Computed values

amorphous Al$_2$O$_3$ surface with OH at an areal density of 7.2 nm⁻², N atom (in C11H24N3Zr; bonded to H, 2 C and Zr; donating an H bond to O) of reacted ZrCp(NMe2)3 (turned into C11H24N3Zr (with H from the slab, on O)), surface coverage 0.45 nm⁻² by r2SCAN+rVV10 (remark: one small patch, and a learned potential made the glass; the surface is metastable, as it has a lower form; other products may be lower) => length of the N–H bond 1.03 angstrom, length of the N–C bond 1.47 angstrom, length of the N–Zr bond 2.46 angstrom, length of the hydrogen bond donated to oxygen, measured between H and the acceptor 1.86 angstrom, vertical offset Δz from the highest non-H atom of the pre-adsorption surface 0.3 angstrom
α-cristobalite SiO$_2$(101) surface with 4.9 single silanol groups per nm², N atom (in H3N2Ni; bonded to 2 H, N and Ni) of the adsorbed product of the step O-Ni(acac)* + N2H4 → O-Ni(NHNH2)* + Hacac (earlier: Ni(acac)2 binds at O-H and loses acac as Hacac), surface coverage 0.61 nm⁻² by r2SCAN+rVV10 (remark: the product may have lower forms) => length of the N–H bond 1.02 angstrom, length of the N–N bond 1.41 angstrom, length of the N–Ni bond 1.86 angstrom, vertical offset Δz from the highest non-H atom of the pre-adsorption surface 2.0 angstrom
clean β-Si$_3$N$_4$(0001) surface, surface N atom (bonded to H and 2 Si; 0.3 Å below the adsorbate-free surface's top heavy atom) beside reacted H2 (split into H (on N) and H (on Si)), surface coverage 0.67 nm⁻² by r2SCAN+rVV10 (remark: the surface is metastable, as it has a lower form; other products may be lower) => length of the N–H bond 1.02 angstrom, shortest N-Si bond distance 1.67 angstrom, N-Si bond length (max) 1.77 angstrom
hydroxyl-covered monoclinic HfO$_2$(001) with a bridging OH density of 7.6 × 10¹⁴ cm⁻², N atom (in C11H24N3Zr; bonded to H, 2 C and Zr; donating an H bond to O) of reacted ZrCp(NMe2)3 (turned into C11H24N3Zr (with H from the slab, on Hf and O)), surface coverage 0.95 nm⁻² by r2SCAN+rVV10 (remark: other products may be lower) => length of the N–H bond 1.02 angstrom, shortest N-C bond distance 1.47 angstrom, N-C bond length (max) 1.48 angstrom, length of the N–Zr bond 2.49 angstrom, length of the hydrogen bond donated to oxygen, measured between H and the acceptor 2.27 angstrom, vertical offset Δz from the highest non-H atom of the pre-adsorption surface 2.4 angstrom
Ru(0001), with a quarter layer of O in hcp hollows (2×2), N atom (bonded to H, and to 3 Ru of the surface) of intact adsorbed NH, coverage 0.99 per nm² by r2SCAN+rVV10 => length of the N–H bond 1.02 angstrom, shortest adsorbate–surface N–Ru distance 1.99 angstrom, maximum N–Ru bond distance to the substrate 2.00 angstrom, vertical offset Δz from the highest non-H atom of the pre-adsorption surface 0.1 angstrom
(111)-oriented TiN with one NH on every N site of the next growth layer, N atom (in C7H13N2Ti; bonded to 2 H and Ti; accepting an H bond from N, donating an H bond to N) of the adsorbed product of the step N-Ti(C5H5)(NMe2)2* + NH3 → N-Ti(C5H5)(NH2)(NMe2)* + HNMe2 (earlier: TiCp(NMe2)3 binds at N-H and loses NMe2 as HNMe2), surface coverage 1.08 nm⁻² by r2SCAN+rVV10 (remark: an idealized termination; the product may have lower forms) => length of the N–H bond 1.01 angstrom, length of the N–Ti bond 1.93 angstrom, d(H···A) of the H-bond accepted from N 2.13 angstrom, length of the hydrogen bond donated to nitrogen, measured between H and the acceptor 2.39 angstrom, vertical offset Δz from the highest non-H atom of the pre-adsorption surface 2.5 angstrom